| Formula | Space group | System | Theory | Remark | Result |
|---|---|---|---|---|---|
| reaction CuI(g) + Si2Cl6(g) → Cu(SiCl3)(g) + SiCl3I(g) | - | - | PBE0-D3(BJ)//ωB97X-D3(BJ) | not checked against measurements | H(products) − H(reactants) at 298 K 24.3 kJ mol⁻¹ |
| m-ZrO2 | - | (H(i) + La(Zr)) complex, charge -1, spin 1/2, about C1 symmetry, nucleus: Zr with 7 O at 2.14 to 2.23 Å and 1 H at 2.37 Å, with the most spin | PBEsol on HSE06 geometries | hardly checked against measurements for such a metal; this charge is never the stable one; much of the isotropic part may be the PAW potential's error; the isotropic part is numerically unsure by about 3 MHz; the orbital term is left out, and may be large; the isotropic part lacks core polarization | isotropic component of the ⁹¹Zr hyperfine tensor 36.7 MHz |
| a single Cr adatom at a B step (with a triangular microfacet) of Ir(111) | - | - | DFT (PBEsol) | the same calculation in r2SCAN+rVV10 missed its lab check on barriers | terrace hopping barrier, upper terrace 0.238 eV; edge-diffusion activation barrier at the lower step edge (hop mechanism) 0.372 eV; energy barrier for an adatom at the upper step edge to hop down to the lower terrace 0.334 eV; ESB for a descending hop (descent transition state relative to terrace transition state) 0.148 eV; step-descent barrier by exchange, from the upper step edge 0.676 eV; additional step-edge barrier for exchange descent, taken as descent saddle energy minus terrace saddle energy 0.490 eV |
| beta-Ga2O3 | - | (Li(Ga) + Fe(Ga)) complex, most stable geometry for each charge state | DD-r²SCAN | not checked against measurements | relaxation volume ΔV_rel of the 0 charge state 0.0 Å3 |
| cation-codoped polar orthorhombic Hf0.5Zr0.5O2 containing Ba (3.12% of cation sites) and Ta (6.25% of cation sites) | - | zero stress, single Zr15Hf14Ta2BaO64 SQS, homogeneous polarization switching via the tetragonal phase | DFT-LDA | the same calculation in r2SCAN+rVV10 missed its lab check; real films switch at far lower fields | homogeneous-switching coercive field from the path's steepest slope, forward 12.7 MV/cm; intrinsic E_c from the steepest slope of the path (backward) 13.1 MV/cm |
| W on Ga's site with added H near the interface of amorphous Al2O3 on β-Ga2O3(-201) | - | 2.3 Å into the β-Ga2O3 from interface 1 | r2SCAN meta-GGA | one site in one model; the passivant doesn't stay bonded at the defect; its depth differs with its charge; not checked against measurements | (+4/+3) CTL referenced to the VBM of β-Ga2O3 1.63 eV; (+3/+2) CTL referenced to the VBM of β-Ga2O3 2.40 eV |
| zircon-type HfSiO4 | - | (Y(Hf) + B(Si)) complex, charge -1, spin 1/2, about Cs symmetry, nucleus: Y with 8 O at 2.22 to 2.44 Å, part of the defect, 2.44 Å from the atom with the most spin | r²SCAN on HSE06 geometries | - | Voronoi spin population of the atom 0.010 electrons |
| SiO2 on (001) silicon under 1.5% in-plane biaxial compression | - | Si atom (bonded to 1 O at 1.62 Å and 3 Si at 2.30 to 2.31 Å; bonded to the added O; 7.4 Å into the Si from the interface) at interstitial O (charge 0; 8.1 Å into the Si from the interface) in a stack | HSE06 ΔSCF | atoms' shifts narrowly missed their lab check; one small model of the interface; the frozen core made Si's shifts 12% too large in test molecules | Si 2p binding energy shift with respect to the same atom without the defect 0.52 eV |
| LaF3(0001) | - | ligand transfer F* + ZrCl4 → Cl* + ZrFCl3, which hands Cl to a top La atom (originally bonded to 9 F), 1.33 nm² cell | HSE06-D3(BJ)//r²SCAN+rVV10 | r2SCAN+rVV10 missed its lab check on barriers; a higher saddle may lie on the way; a lower path may exist | barrier height measured from the adsorbed state 0.49 eV; transition-state energy relative to the separated reactants -1.68 eV; barrier for the reverse step, starting from the adsorbed products 0.56 eV; overall energy barrier, desorption included (largest energy rise from any state to any later state) 1.81 eV |
| InGaZnO4 | P2/m, no. 10 | (Zn(Ga) + N(O)) complex, cations ordered, O site, first shell of 2 Ga + 2 Zn with mean distance 1.99 Å, m_tot = 2 μB at q = 0 and 1 μB at q = -1, metastable (not lowest-energy) state at q = -1 | r2SCAN meta-GGA | one charge is never the lowest (negative U); the pair isn't bound at some charges; this method missed its lab check | acceptor ionization energy (-1/0) 0.63 eV; (-1/0) charge transition level below the CBM 1.16 eV |
| the aqueous cleavage of the Si-Sb bond of SiF3-SbH2 (a cluster model of antimony-doped silicon) by F⁻ | - | 3 further explicit waters, etchant at 1 mol/L, an alternative to the lowest path found, associative path | DLPNO-CCSD(T)/CBS//B3LYP-D4 plus ωB97M-V/SMD solvation | this method missed its lab check; rough, as a constrained structure stands in for a saddle | ΔG‡(25 °C, largest rise from reactants or any earlier minimum) 46.0 kJ mol⁻¹ |
| antipolar orthorhombic (Pbca) Hf0.5Zr0.5O2 doped with 12.5 cat.% Ga, charge-compensated by oxygen vacancies on 3.12% of the O sites | - | on a (111) polar-phase template at +2% epitaxial strain, in its own energetically favored orientation, one Hf14Zr14Ga4O62 quasirandom configuration | DFT-LDA | not checked against measurements; the polar phase is strongly distorted | energy relative to the polar orthorhombic Pca2_1 film 35.8 meV per formula unit |
| gaseous NiH(iPr-amd)⁺ | - | quartet, cation of: (N,N'-diisopropylacetamidinato)hydridonickel | B2GP-PLYP-D3(BJ)//ωB97X-D3(BJ) | the doublet is spin-contaminated, so the true gap may differ much; a ground state's spin is unsure | ΔE_elec (doublet − quartet) 0.29 eV |
| 2×1-reconstructed silicon (100) surface with each dimer capped by one OH and one H, every OH at the same end along the row | - | reaction O-H* + O-AlMe(OiPr)* → (O)2Al(OiPr)* + CH4 (later ligand exchange; following O-H* + AlMe2(OiPr) → O-AlMe(OiPr)* + CH4; the grafted Al is bonded to one O and one OH of the surface), simulation box cross-sectional area: 1.18 nm2 | r²SCAN+rVV10 | this method missed its lab check on barriers | activation energy E_a 0.79 eV; activation energy of the back reaction from an intermediate 1.31 eV |
| bulk GaSb (F-43m) in which Te substitutes for 6.25% of the Sb (N_Te = 1.1×10²¹ cm⁻³) | - | periodic impurity array (q = 0), undoped r2SCAN+rVV10 latt. params., w/o SOC | LAK on r²SCAN geometries | the same calculation in HSE06 missed its lab check | absorption-edge blueshift of the pristine host in the rigid-band approximation (RBA) at equivalent electron doping 0.619 eV; rigid-band conductivity effective mass of the pure host at the same free-electron density 0.212 m0; unscreened plasma frequency ħω_p (rigid-band model of the undoped host, same electron density) 2.68 eV |
| InP(110) surface carrying 1.4 adsorbed chlorine atoms per nm², with no adsorbates beforehand | - | reaction HCl(g) → Cl(surface) + 1/2 H2(g), periodic surface cell, 1.47 nm² in area | rev-vdW-DF2//r²SCAN+rVV10 | r2SCAN+rVV10 missed its lab check on metals; a rebuilt layer, which a real surface needn't reach | average ΔE of reaction over the coverage range from zero to the present coverage -0.83 eV |
| single P adatom on the Ag(111) surface | - | - | transition-state theory on PBEsol with r²SCAN+rVV10's prefactor | the same calculation in r2SCAN+rVV10 missed its lab check on barriers | adatom hop rate per path along the easy diffusion direction at 25 °C 1.8e+10 s⁻¹; adatom hop rate per path along the easy diffusion direction at 100 °C 5.4e+10 s⁻¹; adatom hop rate per path along the easy diffusion direction at 250 °C 1.9e+11 s⁻¹ |
| SiO2 on (11-20)-oriented SiC (4H polytype) | - | O atom (bonded to 1 C at 1.47 Å and 1 Si at 1.65 Å with an angle of 111°; 2.1 Å from the defect's centre; 0.5 Å into the amorphous SiO2 from the interface) at an O vacancy (charge +2; 0.6 Å into the amorphous SiO2 from the interface) in a stack | HSE06 ΔSCF | atoms' shifts narrowly missed their lab check; one small model of the interface | O 1s binding energy shift with respect to the same atom without the defect 2.01 eV |
| gas-phase dissociative electron attachment e⁻ + BMe2(acac) → BMe2 + acac⁻ | - | acac: acetylacetonato | ωB97M-V//ωB97X-D3(BJ) | not checked against measurements | thermochemical threshold at 0 K 2.95 eV |
| N on O's site near the interface of SiO2 on the polar faces of Al0.25Ga0.75N | - | 2.2 Å into the amorphous SiO2 from interface 1, the metal face, (0001), of Al0.25Ga0.75N against SiO2, at a site bonded to 2 Si | r2SCAN meta-GGA | one site in one model; the same calculation in HSE06 missed its lab check | +1/0 CTL relative to the Al0.25Ga0.75N VBM 0.33 eV |
| gaseous ZnMe(OAc) | - | name: (acetato)(methyl)zinc | G0W0@ωB97X-D3(BJ)//ωB97X-D3(BJ) | not checked against measurements | vertical ionization energy from occupied level 8 (counted from the HOMO, degenerate levels as one) 14.5 eV; vertical ionization energy from occupied level 9 (counted from the HOMO, degenerate levels as one) 15.8 eV; vertical ionization energy from occupied level 10 (counted from the HOMO, degenerate levels as one) 15.9 eV; vertical ionization energy from occupied level 11 (counted from the HOMO, degenerate levels as one) 16.0 eV; vertical ionization energy from occupied level 12 (counted from the HOMO, degenerate levels as one) 17.1 eV; vertical ionization energy from occupied level 13 (counted from the HOMO, degenerate levels as one) 17.2 eV |
| α-Al2O3 | - | (Zr(Al) + Hf(Al)) complex, charge -1, spin 1/2, about C1 symmetry, nucleus: Zr with 6 O at 2.08 to 2.23 Å, part of the defect and with the most spin | HSE06 hybrid DFT | hardly checked against measurements for such a metal; the orbital term is left out, and may be large; the isotropic part lacks core polarization | anisotropic component (A∥ − A_iso)/2 of the ⁹¹Zr hyperfine tensor 12.4 MHz |
| amorphous indium gallium zinc oxide with an atomic ratio of In:Ga:Zn = 3:2:1 | - | Ga atom (with a share of the trapped electrons; neighbours O at 1.88, 1.91 and 1.94 Å; nearest metal Ga at 2.38 Å; 1.73 Å from the defect) at an O vacancy holding one H (charge -1; as H on metal; the missing O was bonded to 2 In and 2 Ga; nearest metals Ga at 1.6 Å, Ga at 1.7 Å, In at 2.5 Å, In at 2.9 Å and In at 3.5 Å) | LAK ΔSCF on r²SCAN geometries | not checked against measurements; a learned potential made the glass; metals trap two of the electrons, and in HSE06 such forms are almost never as stable as charge +1; includes a lasting rearrangement of the glass; without the cell's charged background, about 0.2 eV higher per unit of positive charge | Ga 2p core-level binding energy shift relative to the Ga average in the defect-free film -0.36 eV |
| pre-reactive complex for the protonolysis reaction Pt(CH3O)F5 + CH3OH → Pt(CH3O)2F4 + HF in the gas phase | - | triplet state | ωB97X-D3(BJ) | - | H-F internuclear distance for the bond formed in going from reactants to products 1.14 angstrom; H-F Mayer bond order (bond formed by the reaction) 0.50 |